First-principles data

When the reaction ZnEt2 → ZnEt* + Et* (dissociative adsorption) on clean m-HfO<sub>2</sub>(-111) (1.31 nm² supercell) is calculated with r2SCAN+rVV10, the ΔE<sub>ZPE</sub> for the forward barrier from the adsorbed state is 0.01 eV, the zero-point energy correction to the transition-state energy relative to the separated reactants is 0.00 eV, the zero-point energy correction to the adsorption energy before reaction is -0.01 eV and the ZPE(product) − ZPE(separated reactants) is 0.00 eV.
When the reaction O-H* + Sn(OMe)4 → O-Sn(OMe)3* + MeOH (first ligand exchange) on hydroxyl-covered β-Ga<sub>2</sub>O<sub>3</sub>(010) surface bearing 5.8 terminal and 5.8 bridging OH groups nm⁻² (1.37 nm² surface cell) is calculated with r2SCAN+rVV10 (remark: other bonds change too), the zero-point correction to E<sub>a</sub> from the adsorbed state is -0.14 eV and the zero-point energy correction to the adsorption energy before reaction is 0.06 eV.
We ran r2SCAN+rVV10 on the reaction O-H* + WF6 → O-WF5* + HF (first ligand exchange) on chlorinated α-Al2O3(0001), with 5.1 terminal Cl and 5.1 bridging OH per nm² (1.37 nm² cell) (remark: other bonds change too) and found that its zero-point correction to the activation barrier (from an intermediate) is -0.03 eV, its zero-point energy correction to the transition-state energy relative to the separated reactants is -0.01 eV and its zero-point contribution to the reaction energy, with reactants and products each at infinite separation is -0.11 eV.
We ran r2SCAN+rVV10 on the reaction Si3H8(g) + H* → SiH3* + Si2H6(g) (exchange with a surface group; the two bonds swap partners) at a surface Sn atom next to Ge on H-passivated Ge(001)-(2×1) (2.56 nm² surface cell) and found that its zero-point correction to E<sub>a</sub> from the adsorbed state is -0.01 eV, its zero-point energy correction to the transition-state energy relative to the separated reactants is 0.03 eV, its zero-point energy correction to the adsorption energy before reaction is 0.04 eV and its ΔE<sub>ZPE</sub> of the overall reaction, from separated reactants to separated products is 0.02 eV.
When the ligand transfer O* + BBr3 → O-BBr2* + Br*, which hands Br to a top Si atom (originally bonded to 4 O) on amorphous SiO<sub>2</sub> bearing 1.4 free OH groups per nm² (1.45 nm² surface cell) is calculated with r2SCAN+rVV10 (remark: one patch of a glass that a learned potential made; the site is in a strained three-membered ring; the surface is metastable, as it has a lower form), the zero-point vibrational energy correction to the barrier from the adsorbed state is -0.01 eV, the zero-point energy correction to the transition-state energy, relative to the separated reactants is -0.01 eV, the zero-point correction to the adsorption energy before reaction is 0.02 eV and the reaction ZPE change, ΔZPE_rxn (product minus separated reactants) is 0.05 eV.
We ran r2SCAN+rVV10 on the reaction Si-H* + Zr(NEtMe)4 → Si-NEtMe* + ZrH(NEtMe)3 (ligand's swap with surface hydrogen) on Si(100)-(2×1):H (one H per dimer atom) (1.18 nm² supercell) (remark: crowded by its periodic images; the saddle covers only part of the step) and found that its ΔE<sub>ZPE</sub> for the forward barrier from the adsorbed state is -0.01 eV and its zero-point energy correction to the transition-state energy relative to the separated reactants is -0.01 eV.
When the ligand transfer F* + CCl4 → Cl* + CFCl3, which hands Cl to a top Zn atom (originally bonded to 5 F) on ZnF2(110) (1.65 nm² cell) is calculated with r2SCAN+rVV10 (remark: the saddle may be that of another motion), the zero-point vibrational energy correction to the barrier from the adsorbed state is -0.01 eV and the zero-point energy correction to the transition-state energy, relative to the separated reactants is -0.01 eV.
When the reaction GeH4(g) + NH2* → NH(GeH3)* + H2(g) (exchange with a surface group; the two bonds swap partners) at a surface In atom on H-passivated InN(0001), except at the reaction site (3/4 ML H, with an H-terminated In neighbour, 1.30 nm² supercell) is calculated with r2SCAN+rVV10 (remark: the saddle may be that of another motion; the surface rearranged as it relaxed), the zero-point correction to the activation barrier from an intermediate is -0.14 eV and the zero-point energy correction to the transition-state energy relative to the separated reactants is -0.09 eV.
When the etch step CF3I(g) → CF3 (on 1 Ga) + I (on 1 Ga), where the CF3 is held only through its F, with no bond from its C to the surface (CF3I breaking its C-I bond) on uncovered GaN (10-10) crystal face (0.99 nm² surface cell) is calculated with r2SCAN+rVV10, the ZPE(TS) − ZPE(adsorbed reactant) is -0.04 eV, the ZPE correction to the transition-state energy relative to the separated reactants is -0.03 eV and the ZPE correction to the reactant adsorption energy is 0.01 eV.
We ran r2SCAN+rVV10 on the etch step *TiF2 + HF(g) → *TiF2-F + H (on 1 O) (HF splitting its H-F bond) on anatase TiO<sub>2</sub>(101) fluorinated to 5.2 terminal plus 5.2 bridging F per nm² (1.16 nm² surface cell) and found that its ZPE(TS) − ZPE(adsorbed reactant) is -0.04 eV, its ZPE correction to the transition-state energy relative to the separated reactants is 0.02 eV, its ZPE correction to the reactant adsorption energy is 0.06 eV and its ΔE<sub>ZPE</sub> for forming the product from the separated reactants is 0.13 eV.
When the etch step (*N)(*O)2SiF + HF(g) → (*N)(*O)SiF2 + *OH (HF breaking the Si-O back bond, with a neighbouring group of the surface as the proton's relay) on amorphous Si<sub>2</sub>N<sub>2</sub>O terminated with 1.7 NH<sub>2</sub>, 3.4 OH and 3.4 NH groups per nm² (Si with F at 1.59 Å, O at 1.62 and 1.62 Å and N at 1.70 Å in the initial state, 1.62 Å bond ruptured, 1.18 nm² per cell) is calculated with r2SCAN+rVV10 (remark: one patch of a glass that a learned potential made; one site of one small amorphous model; the saddle may be that of another motion; the surface is metastable, as it has a lower form), the ZPE(TS) − ZPE(adsorbed reactant) is 0.03 eV and the ZPE correction to the transition-state energy relative to the separated reactants is 0.09 eV.
We ran r2SCAN+rVV10 on the reaction Me* → CH2* + H* (ligand's decomposition on a metal; following CH4 → Me* + H) on clean Al(111) (1.10 nm² surface cell) and found that its zero-point energy difference between transition state and initial state is -0.19 eV and its ZPE correction to the reaction energy is -0.16 eV.
When the reaction O-H* + TaCl5 → O-TaCl4* + HCl (first ligand exchange) on hydroxylated (-111) surface of monoclinic ZrO<sub>2</sub>, bearing 4.5 bridging OH groups per square nanometre (1.33 nm² surface cell) is calculated with r2SCAN+rVV10 (remark: a more strongly bound state lies off this path; the saddle covers only part of the step), the zero-point correction to E<sub>a</sub> from the adsorbed state is -0.05 eV.
We ran r2SCAN+rVV10 on the etch step Cl(g) → Cl (on its neighbour Si), with none of the surface's bonds parted (the first reaction of Cl• near the Ge-Si back bond of (*Si)2(*SiCl)GeCl) on Si<sub>0.5</sub>Ge<sub>0.5</sub>(100)-(2×1) slab with every dimer atom bonded to a single Cl (near the site: one Si atom starts bonded to Si at 2.35, Ge at 2.38, Ge at 2.40, Ge at 2.40 Å, 1.22 nm² cell) (remark: its electronic state is in doubt; one random arrangement of the alloy; the etchant has already bound at the start; the saddle may be that of another motion) and found that its zero-point energy correction to the activation barrier, measured from the initial state of the path is -0.01 eV.
When the reaction Ga(C2H5)3(g) → Ga(C2H5)2* + C2H5* (dissociative adsorption) at the two atoms of one dimer (bare Ge and bare Ge) on otherwise hydrogen-terminated Ge(001) 2x1 surface (2.56 nm² surface cell) is calculated with r2SCAN+rVV10, the zero-point correction to E<sub>a</sub> from the adsorbed state is 0.00 eV, the zero-point energy correction to the transition-state energy relative to the separated reactants is 0.00 eV, the zero-point energy correction to the adsorption energy before reaction is 0.00 eV and the difference in zero-point energy between the product and the separated reactants (product minus reactants) is 0.05 eV.
We ran r2SCAN+rVV10 on the ligand transfer F* + SOCl2 → Cl* + SOFCl, which hands Cl to a top Ga atom (originally bonded to 5 F) on fivefold-coordinated site on GaF<sub>3</sub>(01-12) (2.01 nm² surface cell) and found that its zero-point vibrational energy correction to the barrier from the adsorbed state is -0.02 eV, its zero-point energy correction to the transition-state energy, relative to the separated reactants is 0.02 eV and its zero-point correction to the adsorption energy before reaction is 0.04 eV.
We ran r2SCAN+rVV10 on the etch step *OH + *OH → *O + H2O(g) (H2O forming from OH and a neighbouring OH; once the site has reacted with 2 HCl) on adsorbate-free rutile SnO<sub>2</sub>(110) (1.29 nm² surface cell) (remark: sensitive to the slab's thickness; the initial surface may have a lower form) and found that its zero-point energy change from initial to transition state is -0.13 eV and its ZPE correction to the reaction energy, separated products is -0.13 eV.
When the reaction O-Ta(NMe2)4* + H2O → O-Ta(NMe2)3(OH)* + HNMe2 (co-reactant's ligand exchange; following O-H* + Ta(NMe2)5 → O-Ta(NMe2)4* + HNMe2; the grafted Ta is bonded to one O of the surface) on La<sub>2</sub>O<sub>3</sub> (0001) (hexagonal, hydroxylated, 10.0 OH/nm²) (1.20 nm² surface cell) is calculated with r2SCAN+rVV10, the zero-point correction to E<sub>a</sub> from the adsorbed state is -0.07 eV, the zero-point energy correction to the transition-state energy relative to the separated reactants is -0.01 eV, the zero-point energy correction to the adsorption energy before reaction is 0.06 eV and the ΔE<sub>ZPE</sub> of the overall reaction, from separated reactants to separated products is 0.07 eV.
We ran r2SCAN+rVV10 on the reaction Si2Cl6 → SiCl3* + SiCl3* (dissociative adsorption; SiCl3 = trichlorosilyl) on wurtzite-structured ZnO(10-10) with no adsorbates (1.34 nm² surface cell) and found that its zero-point correction to E<sub>a</sub> from the adsorbed state is -0.01 eV, its zero-point energy correction to the transition-state energy relative to the separated reactants is 0.00 eV, its zero-point energy correction to the adsorption energy before reaction is 0.01 eV and its difference in zero-point energy between the product and the separated reactants (product minus reactants) is 0.02 eV.
We ran r2SCAN+rVV10 on the ligand transfer F* + SiCl3(CH3) → Cl* + SiFCl2(CH3), which hands Cl to a top Sn atom (originally bonded to 6 F) on SnF<sub>4</sub>(001) surface (1.65 nm² surface cell) and found that its zero-point vibrational energy correction to the barrier from the adsorbed state is 0.00 eV, its zero-point energy correction to the transition-state energy, relative to the separated reactants is 0.02 eV, its zero-point correction to the adsorption energy before reaction is 0.02 eV and its zero-point contribution to the reaction energy with reactants and products both at infinite separation is 0.01 eV.
When the reaction ZrCp(NMe2)3 → Zr(C5H5)(NMe2)2* + NMe2* (dissociative adsorption) on TiN(100) surface, no adsorbates or surface termination groups (1.16 nm² surface cell) is calculated with r2SCAN+rVV10 (remark: a structure isn't fully relaxed; crowded by its periodic images; its electronic state is in doubt), the zero-point correction to E<sub>a</sub> from the adsorbed state is -0.03 eV and the zero-point energy correction to the transition-state energy relative to the separated reactants is 0.01 eV.
We ran r2SCAN+rVV10 on the reaction NH3(g) + CH3* → NH2* + CH4(g) (exchange with a surface group; the molecule's H atom bonds to the surface group's C atom, and the rest of the molecule stays on the surface) at a surface Al atom next to Ga on H-passivated GaN(0001), except at the reaction site (3/4 ML H, with an H-terminated Ga neighbour, 1.05 nm² supercell) and found that its zero-point correction to E<sub>a</sub> from the adsorbed state is -0.15 eV, its zero-point energy correction to the transition-state energy relative to the separated reactants is -0.01 eV, its zero-point energy correction to the adsorption energy before reaction is 0.15 eV and its ΔE<sub>ZPE</sub> of the overall reaction, from separated reactants to separated products is 0.06 eV.
When the etch step *Al + *NH2 + HCl(g) + H2O(g) → *Al-Cl + H2O(g) + NH3(g) (HCl turning NH2 into NH3, with H2O as the proton's relay) on NH<sub>2</sub>/H-terminated AlN(10-10) (one NH<sub>2</sub> per surface Al, one H per surface N) (0.93 nm² surface cell) is calculated with r2SCAN+rVV10 (remark: the saddle covers only a later part of the step), the zero-point correction to the activation barrier (from the start of the path) is -0.03 eV and the ZPE correction to the transition-state energy relative to the separated reactants is 0.27 eV.
When the ligand transfer F* + Zn(acac)2 → acac* + ZnF(acac), which hands acac to a top La atom (originally bonded to 9 F) on LaF<sub>3</sub>(0001) surface (1.33 nm² surface cell) is calculated with r2SCAN+rVV10, the zero-point vibrational energy correction to the barrier from the adsorbed state is -0.01 eV, the zero-point energy correction to the transition-state energy, relative to the separated reactants is -0.01 eV, the zero-point correction to the adsorption energy before reaction is 0 eV and the zero-point contribution to the reaction energy with reactants and products both at infinite separation is -0.01 eV.
We ran r2SCAN+rVV10 on the ligand transfer F* + Hacac → acac* + HF, which hands acac to a top Ca atom (originally bonded to 7 F) on CaF2(111) (1.52 nm² cell) and found that its zero-point vibrational energy correction to the barrier from the adsorbed state is -0.08 eV, its zero-point energy correction to the transition-state energy, relative to the separated reactants is -0.03 eV, its zero-point correction to the adsorption energy before reaction is 0.05 eV and its zero-point contribution to the reaction energy with reactants and products both at infinite separation is -0.07 eV.
When the etch step (*N)2(*NH)SiF + HF(g) + NH3(g) → (*N)2SiF2 + *NH2 + NH3(g) (HF breaking the Si-N back bond (to *NH), with NH3 as the proton's relay) on amorphous Si<sub>3</sub>N<sub>4</sub> substrate covered with NH<sub>2</sub> at 4.3 per nm² and NH at 4.3 per nm² (Si center, neighbors before reaction F (1.61 Å), N (1.70 Å), N (1.78 Å) and N (1.82 Å), scission of the 1.70 Å bond, 1.16 nm² cell) is calculated with r2SCAN+rVV10 (remark: one patch of a glass that a learned potential made; one site of one small amorphous model; other bonds change too; the saddle covers only a later part of the step; the saddle may be that of another motion; the surface is metastable, as it has a lower form), the zero-point correction to the activation barrier (from the start of the path) is -0.03 eV and the ZPE correction to the transition-state energy relative to the separated reactants is 0.17 eV.